Calculated properties

We ran SevenNet-0+D3(BJ) (machine-learned potential) on Be3MgS3Se in P3m1 and found that its lowest Γ-point phonon frequency excluding acoustic modes (imaginary reported as negative) is 71.83 cm^-1.
We ran HSE06 hybrid DFT on Cd2Ni3Si in R-3m and found that its D(E) averaged from about 0.2 eV below to about 0.2 eV above E_F is 0.202 states/eV per atom, its shear modulus (VRH average) is 63.85 GPa, its aggregate Young's modulus Y (VRH) is 166.8 GPa, its elastic stiffness c11 is 214.5 GPa, its elastic stiffness c12 is 94.34 GPa and its elastic stiffness c13 is 97.46 GPa.
We ran r2SCAN meta-GGA on ordered Sc0.5Al0.5N in P3m1 (-2.4% (0001) biaxial strain) and found that its atomic volume is 12 A^3/atom.
When SrMgZn2H4F4 in Cmmm is calculated with HSE06 hybrid DFT, the highest Gamma-point phonon wavenumber of the calculated cell is 1761 cm^-1.
We ran r2SCAN meta-GGA on ScCuSi in Cmcm and found that its D(E) averaged from about 0.4 eV below to about 0.4 eV above E_F is 0.420 states/eV per atom and its highest Gamma-point phonon wavenumber of the calculated cell is 371.9 cm^-1.
When SrLi2S2 in P-3m1 is calculated with rev-vdW-DF2, the elastic stiffness c13 is 26.69 GPa, the elastic stiffness c33 is 93.21 GPa, the elastic stiffness c44 is 36.30 GPa, the polycrystalline Poisson's ratio ν (Hill average) is 0.207, the longitudinal acoustic velocity (polycrystalline average) is 5.728 km s⁻¹ and the transverse elastic wave velocity in the polycrystal is 3.481 km s⁻¹.
We ran DFT (PBEsol) on Pt2NiZn in Cmmm and found that its formation energy per atom is -0.3 eV per atom.
We ran DFT (PBEsol) on YCoH6 in R-3m and found that its hole eff. mass (directional harmonic avg.) is 0.331 mₑ, its shear modulus (VRH average) is 57.89 GPa, its aggregate Young's modulus Y (VRH) is 142.7 GPa, its elastic stiffness c11 is 190.8 GPa and its elastic stiffness c12 is 49.31 GPa.